{"compound": "HfGeTi2O8", "space_group": "P2, No. 3", "system": "+2.4% equibiaxial strain in (001), other strain components zero", "method": "r2SCAN", "remark": "doubtful", "E(ε) − E(0) [meV per atom]": 18.78}
{"compound": "ZnGeN2", "space_group": "P3m1", "system": "+2.25% biaxial strain in the (0001) plane, other dimensions held", "method": "PBE+D3(BJ)", "E(ε) − E(0) [meV per atom]": 12.86, "mean biaxial stress (tension positive) [GPa]": 7.404}
{"compound": "ordered ZnS0.625Se0.375", "space_group": "P3m1, No. 156", "system": "ε_[1-100] = -1%, uniaxial", "method": "Stillinger-Weber (force field)", "E(ε) − E(0) [meV per atom]": 0.540, "uniaxial stress (tension positive) [GPa]": -0.819}
{"compound": "ordered Sn0.2Si0.3Ge0.5", "space_group": "Imm2, No. 44", "system": "(001)-plane biaxial strain: -2%", "method": "PET-OMAD-S (machine-learned potential)", "E(ε) − E(0) [meV per atom]": 5.729, "mean biaxial stress (tension positive) [GPa]": -2.014}